Relaxed structures from a DFT study of Mg on Al's site at the Al core of the 30° Shockley partial in AlP (F-43m)

They can include metastable forms and reference structures, such as a clean host or a free molecule. Learned potentials proposed many of the starting structures, and made any amorphous part.

The defect in the dipole's cell (Al287MgP288, charge -1), relaxed in r2SCAN:
576
Lattice="20.7067 -18.9869 0.9243 19.6401 18.9869 -0.847 0 0 15.4947" pbc="T T T"
P 12.066 9.087 -0.372
Al 27.741 9.87 -0.303
P 16.601 5.921 -0.202
P 23.322 5.912 -0.172
Al 18.843 6.705 -0.17
Al 25.553 6.697 -0.225
P 18.816 9.074 -0.183
P 25.519 9.068 -0.227
Al 14.325 9.862 -0.244
Al 21.053 9.86 -0.177
P 14.353 12.224 -0.219
Al 23.285 13.018 -0.171
Al 23.392 3.542 -0.119
P 21.056 12.231 -0.141
Al 16.595 13.031 -0.145
P 23.311 15.39 -0.096
Al 14.694 0.405 0.036
Al 21.281 0.384 0.023
P 16.691 15.401 -0.04
Al 18.925 16.205 -0.028
P 12.531 -0.443 0.127
Al 25.937 -2.76 0.212
P 30.571 -3.46 0.333
Al 12.554 -2.818 0.273
Al 30.55 -5.851 0.437
Al 10.358 -6.079 0.451
P 10.396 -3.752 0.455
P 8.1 -6.76 0.573
Al 5.883 -2.792 0.685
Al 32.866 -2.728 0.792
P 5.934 -0.408 0.819
Al 3.775 0.43 0.926
P 39.82 -0.404 1.036
Al 37.595 0.394 1.097
P 33.019 -0.361 1.194
P 4.089 2.786 1.163
Al 6.363 3.558 1.225
P 6.421 5.929 1.324
Al 33.315 3.628 1.433
P 33.349 5.991 1.466
Al 8.682 6.696 1.496
Al 10.946 9.91 1.544
P 9.255 -0.591 1.615
P 11.03 2.717 1.607
P 31.089 2.924 1.574
P 13.215 5.92 1.643
Al 28.883 6.762 1.604
P 28.867 9.123 1.62
Al 13.27 3.551 1.718
P 26.673 5.925 1.707
Al 15.467 6.702 1.724
P 15.454 9.069 1.703
Al 24.404 9.855 1.718
P 24.398 12.225 1.749
P 29.009 -0.415 1.846
P 17.797 2.757 1.82
P 24.511 2.757 1.824
Al 20.034 3.545 1.832
Al 26.735 3.549 1.758
P 19.967 5.914 1.774
Al 22.202 6.7 1.764
P 22.172 9.07 1.755
Al 17.696 9.864 1.755
P 17.714 12.234 1.791
Al 19.951 13.027 1.808
Al 24.649 0.387 1.931
P 20.018 15.4 1.9
Al 22.246 16.205 1.872
P 15.719 -0.398 2.026
P 22.421 -0.406 1.963
Al 11.359 0.388 1.981
Al 17.943 0.393 1.977
P 18.099 -16.213 2.138
Al 20.327 -15.416 2.096
P 20.321 -3.559 2.101
Al 15.848 -2.767 2.131
Al 22.557 -2.773 2.103
P 20.394 -13.042 2.17
Al 22.633 -12.253 2.176
Al 15.938 -12.235 2.231
P 22.656 -9.879 2.201
Al 18.172 -9.084 2.206
Al 24.902 -9.091 2.24
P 18.149 -6.714 2.188
P 24.893 -6.719 2.21
Al 20.384 -5.929 2.169
P 13.631 -3.57 2.232
P 27.097 -3.554 2.18
Al 29.347 -2.733 2.203
Al 31.075 0.643 2.171
P 15.94 -9.865 2.253
Al 13.673 -5.943 2.271
Al 27.142 -5.923 2.272
Al 9.225 -2.896 2.306
P 29.411 -9.904 2.375
Al 11.467 -9.109 2.381
P 11.452 -6.745 2.412
P 31.671 -6.689 2.412
Al 6.982 -5.979 2.521
Al 33.936 -5.931 2.622
P 7.001 -3.613 2.571
Al 7.244 0.4 2.627
P 33.988 -3.56 2.732
Al 36.257 -2.783 2.813
P 2.755 -0.404 2.876
Al 0.54 0.404 2.933
P 36.472 -0.412 3.014
Al 34.246 0.362 3.117
P 7.544 2.721 3.146
P 34.394 2.76 3.33
Al 32.236 6.75 3.421
Al 9.825 3.468 3.479
Al 30.034 3.676 3.545
P 9.82 5.861 3.46
P 29.99 6.03 3.534
P 12.067 9.083 3.505
Al 12.066 6.699 3.559
Al 25.555 6.709 3.646
P 25.525 9.081 3.646
Al 14.321 9.87 3.624
Al 27.75 9.885 3.569
P 14.342 12.243 3.648
P 14.405 2.753 3.694
P 27.854 2.758 3.687
Al 16.658 3.539 3.741
P 16.598 5.906 3.673
P 23.325 5.918 3.7
Al 18.84 6.699 3.706
P 18.821 9.069 3.692
Al 21.058 9.861 3.697
P 21.072 12.234 3.732
Al 16.59 13.03 3.729
Al 23.304 13.028 3.703
Al 27.969 0.368 3.817
P 21.162 2.756 3.777
Al 23.39 3.547 3.753
P 16.65 15.402 3.827
P 23.368 15.407 3.777
Al 18.894 16.202 3.842
P 19.083 -0.404 3.907
P 25.74 -0.406 3.897
Al 14.537 0.395 3.93
Al 21.302 0.389 3.888
P 21.437 -16.208 4.028
Al 23.68 -15.411 4.033
Al 19.197 -2.772 4.028
P 12.277 -0.407 4.047
Al 16.974 -15.425 4.086
P 23.753 -13.039 4.116
Al 19.271 -12.253 4.114
P 19.288 -9.878 4.14
Al 21.527 -9.09 4.134
P 21.51 -6.718 4.113
Al 17.029 -5.933 4.127
Al 23.755 -5.933 4.134
P 16.973 -3.563 4.063
P 23.697 -3.563 4.057
Al 25.942 -2.767 4.086
P 17.039 -13.044 4.153
Al 26.002 -12.251 4.176
P 26.036 -9.875 4.19
Al 14.824 -9.092 4.202
P 14.803 -6.724 4.191
P 28.3 -6.695 4.235
P 30.573 -3.456 4.215
Al 12.49 -2.773 4.152
P 12.598 -9.879 4.29
Al 28.289 -9.08 4.289
Al 10.304 -5.917 4.333
Al 30.551 -5.854 4.319
P 10.257 -3.508 4.344
P 8.093 -6.734 4.447
Al 5.963 -2.789 4.554
P 6.231 -0.413 4.645
Al 32.87 -2.749 4.657
Al 3.963 0.397 4.773
Al 31.127 0.644 4.767
P 39.751 -0.407 4.918
Al 37.53 0.393 4.99
P 4.122 2.767 5.029
P 33.193 -0.425 5.088
Al 6.383 3.546 5.082
P 6.43 5.921 5.186
Al 33.338 3.617 5.291
P 33.357 5.983 5.339
Al 8.686 6.693 5.363
Al 10.945 9.908 5.419
P 10.984 2.686 5.506
P 31.127 2.903 5.461
P 13.203 5.899 5.521
Al 28.878 6.765 5.484
P 28.864 9.125 5.494
Al 13.245 3.524 5.602
Al 26.726 3.553 5.611
P 19.968 5.913 5.648
P 26.668 5.928 5.576
Al 15.459 6.691 5.593
Al 22.203 6.698 5.638
P 15.451 9.059 5.564
P 22.171 9.068 5.631
Al 17.694 9.859 5.624
Al 24.402 9.851 5.593
P 24.393 12.22 5.63
P 17.802 2.758 5.693
P 24.502 2.758 5.693
Al 20.038 3.545 5.706
P 17.716 12.23 5.658
Al 19.952 13.026 5.675
Al 22.249 16.21 5.725
P 15.737 -0.405 5.837
P 22.399 -0.409 5.845
P 29.18 -0.356 5.751
Al 17.955 0.393 5.821
Al 24.619 0.387 5.814
P 20.02 15.4 5.752
P 18.079 -16.216 6.011
Al 20.312 -15.416 5.971
P 20.387 -13.042 6.044
Al 20.381 -5.931 6.044
P 20.315 -3.562 5.977
Al 15.849 -2.773 5.988
Al 22.549 -2.776 5.972
Al 15.941 -12.236 6.105
Al 22.626 -12.247 6.05
P 15.94 -9.866 6.132
P 22.655 -9.874 6.074
Al 18.172 -9.086 6.082
Al 24.902 -9.086 6.117
P 18.146 -6.715 6.067
P 24.898 -6.712 6.084
Al 13.676 -5.949 6.128
Al 27.149 -5.91 6.149
P 13.633 -3.579 6.063
P 27.116 -3.535 6.05
Al 29.371 -2.701 6.094
Al 11.235 0.377 6.067
P 29.411 -9.907 6.247
Al 11.465 -9.111 6.223
P 11.454 -6.749 6.217
P 31.667 -6.693 6.29
Al 6.976 -5.989 6.408
Al 9.197 -2.891 6.409
Al 33.93 -5.934 6.507
P 6.978 -3.627 6.488
P 33.97 -3.563 6.597
Al 36.238 -2.78 6.7
P 2.776 -0.397 6.676
Al 7.118 0.421 6.717
Al 0.553 0.402 6.76
P 36.426 -0.406 6.927
P 7.505 2.755 7.043
P 9.206 -0.581 7.087
Al 34.199 0.406 7.064
P 34.394 2.784 7.213
P 9.811 5.871 7.336
Al 32.23 6.757 7.289
Al 9.801 3.485 7.367
Al 30.012 3.63 7.401
P 29.996 5.998 7.398
Al 12.061 6.699 7.432
P 12.066 9.08 7.377
Al 27.74 9.871 7.445
P 16.601 5.921 7.547
Al 25.551 6.698 7.523
P 25.518 9.069 7.521
Al 14.325 9.854 7.489
P 14.356 12.214 7.506
Al 27.989 0.411 7.641
P 14.43 2.759 7.564
P 27.824 2.779 7.551
Al 23.391 3.542 7.63
Al 16.669 3.556 7.612
P 23.321 5.912 7.576
Al 18.842 6.705 7.579
P 18.816 9.074 7.567
Al 21.053 9.86 7.572
P 21.056 12.23 7.608
Al 16.594 13.03 7.596
Al 23.285 13.018 7.578
P 25.762 -0.397 7.742
P 21.16 2.753 7.655
P 16.681 15.4 7.683
P 23.312 15.39 7.653
Al 18.917 16.203 7.705
P 19.051 -0.402 7.789
Al 14.694 0.405 7.784
Al 21.281 0.384 7.77
P 21.44 -16.211 7.89
Al 23.686 -15.415 7.892
P 16.957 -3.557 7.939
P 23.686 -3.562 7.921
Al 19.187 -2.77 7.903
Al 25.925 -2.763 7.942
P 12.531 -0.443 7.874
Al 16.979 -15.423 7.968
P 17.04 -13.043 8.029
P 23.754 -13.043 7.98
Al 19.271 -12.253 7.99
Al 26.005 -12.264 8.043
P 19.289 -9.879 8.014
Al 21.526 -9.091 8.009
P 21.51 -6.72 7.985
Al 17.019 -5.929 8.002
Al 23.752 -5.932 8.005
Al 12.555 -2.818 8.021
P 26.034 -9.886 8.061
Al 14.813 -9.087 8.076
P 14.787 -6.715 8.068
P 28.294 -6.703 8.109
P 30.556 -3.469 8.095
P 12.579 -9.858 8.161
Al 28.285 -9.088 8.163
Al 10.358 -6.078 8.2
Al 30.544 -5.86 8.2
P 10.396 -3.752 8.204
P 8.1 -6.759 8.322
Al 5.883 -2.792 8.434
Al 32.85 -2.74 8.545
P 5.934 -0.409 8.566
Al 3.774 0.428 8.674
P 39.81 -0.406 8.779
Al 37.58 0.387 8.853
P 4.088 2.784 8.911
P 33.013 -0.376 8.957
Al 6.362 3.555 8.973
P 6.419 5.925 9.071
Al 33.312 3.616 9.17
P 33.347 5.983 9.206
Al 8.68 6.691 9.243
P 31.087 2.911 9.324
Al 28.883 6.761 9.347
Al 10.942 9.908 9.292
P 9.254 -0.591 9.363
P 11.029 2.717 9.354
P 13.215 5.92 9.392
P 15.448 9.077 9.448
P 28.867 9.122 9.365
Al 26.735 3.549 9.507
Al 13.27 3.551 9.467
P 19.966 5.914 9.523
P 26.673 5.925 9.453
Al 15.465 6.709 9.471
Al 22.202 6.7 9.513
P 22.171 9.071 9.505
Al 17.691 9.869 9.501
Al 24.403 9.855 9.466
P 17.707 12.239 9.539
P 24.397 12.225 9.498
P 29.002 -0.428 9.593
P 17.797 2.758 9.57
P 24.511 2.755 9.571
Al 20.034 3.545 9.581
Al 19.945 13.03 9.554
P 20.005 15.402 9.64
Al 22.237 16.205 9.617
P 22.421 -0.408 9.71
Al 11.359 0.389 9.729
Al 17.943 0.394 9.726
Al 24.65 0.384 9.679
Al 20.322 -15.421 9.842
P 20.321 -3.561 9.846
Al 22.557 -2.775 9.846
P 15.72 -0.398 9.774
P 18.093 -16.219 9.883
P 20.389 -13.046 9.917
Al 22.628 -12.258 9.923
P 22.65 -9.885 9.948
P 18.148 -6.715 9.935
Al 20.383 -5.931 9.915
P 27.043 -3.567 9.906
Al 15.849 -2.767 9.879
Al 31.066 0.628 9.941
Al 15.935 -12.239 9.977
P 15.939 -9.868 9.999
Al 18.17 -9.086 9.953
Al 24.894 -9.099 9.988
P 24.88 -6.729 9.956
Al 13.673 -5.943 10.018
Al 27.126 -5.933 10.021
P 13.632 -3.57 9.979
Al 29.284 -2.761 9.954
P 29.408 -9.912 10.123
Al 11.467 -9.109 10.129
Al 9.225 -2.896 10.055
P 11.453 -6.745 10.16
P 31.67 -6.699 10.162
Al 6.981 -5.979 10.269
Al 33.944 -5.936 10.348
P 7 -3.612 10.32
P 34.02 -3.611 10.386
Al 7.243 0.399 10.375
Al 36.233 -2.798 10.543
P 2.749 -0.405 10.621
Al 0.533 0.4 10.679
P 36.46 -0.421 10.763
Al 34.238 0.376 10.899
P 7.544 2.72 10.894
P 34.4 2.778 11.066
Al 9.825 3.468 11.227
P 9.819 5.86 11.208
Al 32.238 6.745 11.165
Al 30.03 3.68 11.289
P 29.99 6.034 11.277
Al 12.064 6.702 11.307
P 12.066 9.085 11.253
Al 27.75 9.884 11.315
P 14.405 2.755 11.442
P 27.853 2.757 11.433
P 16.595 5.912 11.421
P 23.326 5.917 11.447
Al 25.556 6.709 11.394
P 18.817 9.074 11.439
P 25.525 9.081 11.393
Al 14.317 9.882 11.374
Al 21.054 9.864 11.445
P 14.334 12.251 11.398
P 21.163 2.755 11.525
Al 16.657 3.544 11.489
Al 23.392 3.545 11.501
Al 18.839 6.703 11.453
P 21.066 12.237 11.48
Al 16.579 13.04 11.477
Al 23.299 13.029 11.45
P 23.36 15.408 11.523
P 25.743 -0.407 11.644
Al 21.304 0.387 11.636
Al 27.976 0.366 11.567
P 16.64 15.409 11.572
Al 18.881 16.202 11.586
P 19.085 -0.405 11.655
Al 14.538 0.395 11.678
P 21.431 -16.212 11.774
Al 16.975 -15.417 11.831
Al 23.675 -15.416 11.78
P 16.976 -3.563 11.811
P 23.686 -3.566 11.805
Al 19.201 -2.772 11.776
Al 25.93 -2.771 11.834
P 12.277 -0.407 11.795
P 17.041 -13.038 11.9
P 23.747 -13.045 11.863
Al 19.271 -12.251 11.862
Al 25.996 -12.261 11.924
P 19.287 -9.876 11.888
P 26.024 -9.889 11.937
Al 14.825 -9.092 11.948
Al 21.525 -9.091 11.882
P 14.804 -6.724 11.938
P 21.507 -6.719 11.861
Al 17.031 -5.933 11.874
Al 23.75 -5.935 11.882
P 30.433 -3.505 11.911
Al 12.491 -2.773 11.9
P 12.6 -9.883 12.035
Al 28.274 -9.098 12.036
P 28.274 -6.725 11.979
Al 10.305 -5.918 12.08
Al 30.51 -5.857 12.051
P 10.257 -3.509 12.092
P 8.094 -6.735 12.194
Al 5.957 -2.79 12.302
Mg 32.813 -2.749 12.403
P 6.228 -0.413 12.392
Al 3.959 0.396 12.519
Al 31.15 0.661 12.539
P 39.749 -0.407 12.665
Al 37.525 0.389 12.737
P 4.121 2.766 12.776
Al 6.382 3.545 12.83
P 33.217 -0.327 12.881
P 6.43 5.92 12.934
Al 33.339 3.614 13.037
P 33.358 5.984 13.085
Al 8.686 6.695 13.111
P 31.118 2.928 13.208
Al 28.88 6.766 13.23
P 28.865 9.126 13.24
Al 10.944 9.923 13.163
P 10.984 2.687 13.254
Al 13.245 3.527 13.35
P 13.203 5.902 13.269
P 26.67 5.928 13.324
Al 15.457 6.699 13.343
P 15.446 9.069 13.317
Al 24.402 9.851 13.34
P 17.802 2.758 13.439
P 24.504 2.756 13.441
Al 26.728 3.551 13.357
P 19.968 5.914 13.394
Al 22.204 6.699 13.384
P 22.17 9.069 13.377
Al 17.69 9.865 13.373
P 17.71 12.236 13.406
P 24.392 12.22 13.376
Al 19.947 13.03 13.423
P 29.186 -0.357 13.498
Al 20.039 3.545 13.452
P 20.01 15.403 13.501
Al 22.242 16.21 13.473
P 15.738 -0.405 13.584
P 22.402 -0.41 13.594
Al 17.956 0.393 13.567
Al 24.623 0.384 13.562
Al 20.308 -15.418 13.717
P 20.318 -3.561 13.728
Al 15.85 -2.773 13.735
Al 22.554 -2.776 13.726
P 18.076 -16.215 13.756
P 20.387 -13.042 13.791
Al 22.625 -12.248 13.798
P 22.653 -9.875 13.822
Al 18.173 -9.083 13.83
P 18.147 -6.713 13.815
P 24.893 -6.715 13.832
Al 20.382 -5.93 13.793
P 13.634 -3.579 13.81
P 27.09 -3.538 13.808
Al 29.345 -2.712 13.806
Al 11.235 0.378 13.814
Al 15.941 -12.233 13.851
P 15.942 -9.863 13.88
Al 24.899 -9.088 13.864
Al 13.677 -5.949 13.875
Al 27.143 -5.913 13.892
P 29.413 -9.907 13.994
Al 11.467 -9.114 13.97
P 11.455 -6.751 13.964
P 31.67 -6.678 14.025
Al 6.976 -5.989 14.155
P 6.977 -3.628 14.233
Al 9.196 -2.891 14.155
Al 33.939 -5.906 14.27
P 34.036 -3.573 14.435
P 2.776 -0.397 14.424
Al 36.246 -2.782 14.471
Al 0.553 0.403 14.505
Al 7.118 0.421 14.464
P 36.436 -0.4 14.684
P 9.206 -0.581 14.833
Al 34.221 0.462 14.808
P 7.505 2.756 14.79
P 34.407 2.828 14.976
Al 32.233 6.757 15.036
Al 9.801 3.487 15.115
Al 30.008 3.642 15.145
P 9.812 5.874 15.084
P 29.995 6.007 15.149
Al 12.061 6.705 15.18
P 14.43 2.759 15.311
P 27.824 2.779 15.299
Al 27.993 0.409 15.378
P 21.161 2.753 15.401
Al 16.669 3.556 15.358
P 19.051 -0.402 15.535
P 25.766 -0.397 15.494
P 21.439 -16.21 15.637
Al 23.685 -15.414 15.639
Al 16.99 -15.406 15.717
P 23.755 -13.041 15.727
Al 19.277 -12.246 15.737
P 21.514 -6.716 15.735
Al 17.02 -5.928 15.75
P 16.957 -3.556 15.687
P 23.694 -3.559 15.681
Al 19.188 -2.769 15.651
P 17.048 -13.03 15.777
Al 26.007 -12.261 15.79
P 19.293 -9.873 15.762
P 26.037 -9.883 15.808
Al 14.814 -9.085 15.823
Al 21.53 -9.087 15.757
P 14.788 -6.714 15.816
Al 23.756 -5.929 15.755
P 12.58 -9.858 15.909
Al 28.288 -9.083 15.906
P 28.298 -6.698 15.853
